{"formula": "monoclinic Zr4PdCu3", "sg": "Cm", "xc": "DFT-r2SCAN", "ε2 at 0.5 eV excluding the intraband (Drude) term": 101, "ε2 at 0.75 eV excluding the intraband (Drude) term": 62, "ε2 at 1 eV excluding the intraband (Drude) term": 49, "ε2 at 1.25 eV excluding the intraband (Drude) term": 41, "ε2 at 1.5 eV excluding the intraband (Drude) term": 31, "ε2 at 2 eV excluding the intraband (Drude) term": 19}
{"formula": "tetragonal YTiAs", "sg": "P4/nmm", "xc": "DFT-r2SCAN", "ε2 at 0.5 eV excluding the intraband (Drude) term": 24, "ε2 at 0.75 eV excluding the intraband (Drude) term": 24, "ε2 at 1 eV excluding the intraband (Drude) term": 20, "ε2 at 1.25 eV excluding the intraband (Drude) term": 22, "ε2 at 1.5 eV excluding the intraband (Drude) term": 18, "ε2 at 2 eV excluding the intraband (Drude) term": 12}
{"formula": "orthorhombic Y2Ru3Sn5", "sg": "Ibam", "xc": "DFT-r2SCAN", "ε2 at 0.5 eV excluding the intraband (Drude) term": 33, "ε2 at 0.75 eV excluding the intraband (Drude) term": 31, "ε2 at 1 eV excluding the intraband (Drude) term": 22, "ε2 at 1.25 eV excluding the intraband (Drude) term": 19, "ε2 at 1.5 eV excluding the intraband (Drude) term": 16, "ε2 at 2 eV excluding the intraband (Drude) term": 19}
{"formula": "tetragonal ScV2O4", "sg": "I41/amd", "xc": "r2SCAN+U", "ε2 at 3 eV excluding the intraband (Drude) term": 1.8, "ε2 at 5 eV excluding the intraband (Drude) term": 1.0}
{"formula": "Pd3Cu2Au3", "sg": "Pmmm", "xc": "DFT-r2SCAN", "ε2 at 0.5 eV excluding the intraband (Drude) term": 38, "ε2 at 0.75 eV excluding the intraband (Drude) term": 26, "ε2 at 1 eV excluding the intraband (Drude) term": 21, "ε2 at 1.25 eV excluding the intraband (Drude) term": 21, "ε2 at 1.5 eV excluding the intraband (Drude) term": 20, "ε2 at 2 eV excluding the intraband (Drude) term": 15}
{"formula": "tetragonal Ca2Pt5P2", "sg": "P4/mmm", "xc": "DFT-r2SCAN", "ε2 at 3 eV excluding the intraband (Drude) term": 13, "ε2 at 5 eV excluding the intraband (Drude) term": 6.4}
{"formula": "monoclinic Y6PdSe2S3", "sg": "C2/m", "xc": "DFT-r2SCAN", "ε2 at 0.5 eV excluding the intraband (Drude) term": 55, "ε2 at 0.75 eV excluding the intraband (Drude) term": 35, "ε2 at 1 eV excluding the intraband (Drude) term": 27, "ε2 at 1.25 eV excluding the intraband (Drude) term": 23, "ε2 at 1.5 eV excluding the intraband (Drude) term": 14, "ε2 at 2 eV excluding the intraband (Drude) term": 6.5}
{"formula": "tetragonal SrPtZnSi2", "sg": "I-4m2", "xc": "DFT-r2SCAN", "ε2 at 0.5 eV excluding the intraband (Drude) term": 28, "ε2 at 0.75 eV excluding the intraband (Drude) term": 28, "ε2 at 1 eV excluding the intraband (Drude) term": 24, "ε2 at 1.25 eV excluding the intraband (Drude) term": 16, "ε2 at 1.5 eV excluding the intraband (Drude) term": 8.5, "ε2 at 2 eV excluding the intraband (Drude) term": 9.4}
{"formula": "monoclinic Zr2Bi", "sg": "C2/m", "xc": "DFT-r2SCAN", "ε2 at 3 eV excluding the intraband (Drude) term": 18, "ε2 at 5 eV excluding the intraband (Drude) term": 11}
{"formula": "cubic VCoRuAl", "sg": "F-43m", "xc": "DFT-r2SCAN", "ε2 at 3 eV excluding the intraband (Drude) term": 27, "ε2 at 5 eV excluding the intraband (Drude) term": 8.4}
{"formula": "trigonal LaScRuO6", "sg": "P312", "xc": "DFT-r2SCAN", "ε2 at 0.5 eV excluding the intraband (Drude) term": 13, "ε2 at 0.75 eV excluding the intraband (Drude) term": 0.37, "ε2 at 1 eV excluding the intraband (Drude) term": 0.04, "ε2 at 1.25 eV excluding the intraband (Drude) term": 1.4, "ε2 at 1.5 eV excluding the intraband (Drude) term": 1.5, "ε2 at 2 eV excluding the intraband (Drude) term": 2.3}
{"formula": "hexagonal Cu3Au3Ga", "sg": "P63/m", "xc": "DFT-r2SCAN", "ε2 at 0.5 eV excluding the intraband (Drude) term": 159, "ε2 at 0.75 eV excluding the intraband (Drude) term": 66, "ε2 at 1 eV excluding the intraband (Drude) term": 39, "ε2 at 1.25 eV excluding the intraband (Drude) term": 22, "ε2 at 1.5 eV excluding the intraband (Drude) term": 13, "ε2 at 2 eV excluding the intraband (Drude) term": 7.3}
{"formula": "orthorhombic Ca2PtCuAl4", "sg": "Amm2", "xc": "DFT-r2SCAN", "ε2 at 3 eV excluding the intraband (Drude) term": 13, "ε2 at 5 eV excluding the intraband (Drude) term": 4.5}
{"formula": "CoIrZnAl", "sg": "F-43m", "xc": "DFT-r2SCAN", "ε2 at 0.5 eV excluding the intraband (Drude) term": 25, "ε2 at 0.75 eV excluding the intraband (Drude) term": 29, "ε2 at 1 eV excluding the intraband (Drude) term": 29, "ε2 at 1.25 eV excluding the intraband (Drude) term": 30, "ε2 at 1.5 eV excluding the intraband (Drude) term": 36, "ε2 at 2 eV excluding the intraband (Drude) term": 24}
{"formula": "tetragonal Co4PdPt5", "sg": "P4/mmm", "xc": "DFT-r2SCAN", "ε2 at 0.5 eV excluding the intraband (Drude) term": 74, "ε2 at 0.75 eV excluding the intraband (Drude) term": 61, "ε2 at 1 eV excluding the intraband (Drude) term": 43, "ε2 at 1.25 eV excluding the intraband (Drude) term": 36, "ε2 at 1.5 eV excluding the intraband (Drude) term": 34, "ε2 at 2 eV excluding the intraband (Drude) term": 26}
{"formula": "tetragonal Ba2Ga4AlGe3", "sg": "P-4m2", "xc": "DFT-r2SCAN", "ε2 at 0.5 eV excluding the intraband (Drude) term": 47, "ε2 at 0.75 eV excluding the intraband (Drude) term": 39, "ε2 at 1 eV excluding the intraband (Drude) term": 31, "ε2 at 1.25 eV excluding the intraband (Drude) term": 23, "ε2 at 1.5 eV excluding the intraband (Drude) term": 22, "ε2 at 2 eV excluding the intraband (Drude) term": 24}
{"formula": "Ca2PtAu", "sg": "Amm2", "xc": "DFT-r2SCAN", "ε2 at 0.5 eV excluding the intraband (Drude) term": 7.3, "ε2 at 0.75 eV excluding the intraband (Drude) term": 7.5, "ε2 at 1 eV excluding the intraband (Drude) term": 11, "ε2 at 1.25 eV excluding the intraband (Drude) term": 8.5, "ε2 at 1.5 eV excluding the intraband (Drude) term": 11, "ε2 at 2 eV excluding the intraband (Drude) term": 16}
{"formula": "orthorhombic V3GeC", "sg": "Cmcm", "xc": "DFT-r2SCAN", "ε2 at 3 eV excluding the intraband (Drude) term": 13, "ε2 at 5 eV excluding the intraband (Drude) term": 12}
{"formula": "ScZr2NiCu2Al3", "sg": "Amm2", "xc": "DFT-r2SCAN", "ε2 at 0.5 eV excluding the intraband (Drude) term": 65, "ε2 at 0.75 eV excluding the intraband (Drude) term": 42, "ε2 at 1 eV excluding the intraband (Drude) term": 31, "ε2 at 1.25 eV excluding the intraband (Drude) term": 29, "ε2 at 1.5 eV excluding the intraband (Drude) term": 25, "ε2 at 2 eV excluding the intraband (Drude) term": 19}
{"formula": "tetragonal NbVMo", "sg": "I4mm", "xc": "DFT-r2SCAN", "ε2 at 3 eV excluding the intraband (Drude) term": 21, "ε2 at 5 eV excluding the intraband (Drude) term": 17}
{"formula": "hexagonal HfBeB", "sg": "P-6m2", "xc": "DFT-r2SCAN", "ε2 at 0.5 eV excluding the intraband (Drude) term": 3.1, "ε2 at 0.75 eV excluding the intraband (Drude) term": 9.5, "ε2 at 1 eV excluding the intraband (Drude) term": 16, "ε2 at 1.25 eV excluding the intraband (Drude) term": 19, "ε2 at 1.5 eV excluding the intraband (Drude) term": 18, "ε2 at 2 eV excluding the intraband (Drude) term": 12}
{"formula": "ScGe", "sg": "Immm", "xc": "DFT-r2SCAN", "ε2 at 0.5 eV excluding the intraband (Drude) term": 67, "ε2 at 0.75 eV excluding the intraband (Drude) term": 38, "ε2 at 1 eV excluding the intraband (Drude) term": 25, "ε2 at 1.25 eV excluding the intraband (Drude) term": 23, "ε2 at 1.5 eV excluding the intraband (Drude) term": 21, "ε2 at 2 eV excluding the intraband (Drude) term": 20}
{"formula": "HfNiPd", "sg": "I4mm", "xc": "DFT-r2SCAN", "ε2 at 0.5 eV excluding the intraband (Drude) term": 37, "ε2 at 0.75 eV excluding the intraband (Drude) term": 27, "ε2 at 1 eV excluding the intraband (Drude) term": 18, "ε2 at 1.25 eV excluding the intraband (Drude) term": 15, "ε2 at 1.5 eV excluding the intraband (Drude) term": 13, "ε2 at 2 eV excluding the intraband (Drude) term": 11}
{"formula": "monoclinic NiPSe4", "sg": "C2/m", "xc": "r2SCAN+rVV10", "ε2 at 0.5 eV excluding the intraband (Drude) term": 22, "ε2 at 0.75 eV excluding the intraband (Drude) term": 15, "ε2 at 1 eV excluding the intraband (Drude) term": 12, "ε2 at 1.25 eV excluding the intraband (Drude) term": 14, "ε2 at 1.5 eV excluding the intraband (Drude) term": 15, "ε2 at 2 eV excluding the intraband (Drude) term": 12}
{"formula": "tetragonal Sc4NiZn3", "sg": "P4/mmm", "xc": "DFT-r2SCAN", "ε2 at 3 eV excluding the intraband (Drude) term": 12, "ε2 at 5 eV excluding the intraband (Drude) term": 8.6}
{"formula": "tetragonal YRu2B2", "sg": "I4/mmm", "xc": "DFT-r2SCAN", "ε2 at 0.5 eV excluding the intraband (Drude) term": 24, "ε2 at 0.75 eV excluding the intraband (Drude) term": 10, "ε2 at 1 eV excluding the intraband (Drude) term": 7.0, "ε2 at 1.25 eV excluding the intraband (Drude) term": 6.5, "ε2 at 1.5 eV excluding the intraband (Drude) term": 8.7, "ε2 at 2 eV excluding the intraband (Drude) term": 11}
{"formula": "tetragonal Sn4SbTe5", "sg": "I4/m", "xc": "r2SCAN+rVV10", "ε2 at 0.5 eV excluding the intraband (Drude) term": 33, "ε2 at 0.75 eV excluding the intraband (Drude) term": 65, "ε2 at 1 eV excluding the intraband (Drude) term": 48, "ε2 at 1.25 eV excluding the intraband (Drude) term": 56, "ε2 at 1.5 eV excluding the intraband (Drude) term": 81, "ε2 at 2 eV excluding the intraband (Drude) term": 30}
{"formula": "monoclinic ordered Tl3Te1.5S0.5", "sg": "C2/m", "xc": "r2SCAN+rVV10", "ε2 at 3 eV excluding the intraband (Drude) term": 19, "ε2 at 5 eV excluding the intraband (Drude) term": 6.3}
{"formula": "tetragonal Mg2AgGa", "sg": "P4/mmm", "xc": "DFT-r2SCAN", "ε2 at 3 eV excluding the intraband (Drude) term": 7.6, "ε2 at 5 eV excluding the intraband (Drude) term": 1.8}
{"formula": "orthorhombic La6CuIn5", "sg": "Cmmm", "xc": "DFT-r2SCAN", "ε2 at 3 eV excluding the intraband (Drude) term": 10, "ε2 at 5 eV excluding the intraband (Drude) term": 5.2}
{"formula": "BaGa2", "sg": "Imma", "xc": "DFT-r2SCAN", "ε2 at 0.5 eV excluding the intraband (Drude) term": 28, "ε2 at 0.75 eV excluding the intraband (Drude) term": 22, "ε2 at 1 eV excluding the intraband (Drude) term": 18, "ε2 at 1.25 eV excluding the intraband (Drude) term": 24, "ε2 at 1.5 eV excluding the intraband (Drude) term": 33, "ε2 at 2 eV excluding the intraband (Drude) term": 31}
{"formula": "La2NiGa3", "sg": "Fmmm", "xc": "DFT-r2SCAN", "ε2 at 3 eV excluding the intraband (Drude) term": 8.0, "ε2 at 5 eV excluding the intraband (Drude) term": 8.4}